Computed values

We ran r2SCAN on ThRhAl (P$\bar{6}$2m) and found that its worst-axis resistivity scaling figure of merit ρ$_0$ × λ is 27.5 ×10⁻¹⁶ Ω m².
We ran r2SCAN on Co$_3$MnS$_4$ (P$\bar{4}$3m) and found that its electron band mass is 0.91 m_0.
When CsNi(CN)$_2$Cl (I4/mmm) is calculated with r2SCAN, the NN C–N separation is 1.16 angstrom, the NN Ni–C separation is 1.83 angstrom, the NN Ni–N separation is 2.02 angstrom, the NN Ni–Cl separation is 2.47 angstrom and the NN Cs–Cl separation is 3.56 angstrom.
We ran r2SCAN on NbVNi (Imma) and found that its average vanadium spin moment with its induced spin polarisation included is 0.81 Bohr magnetons.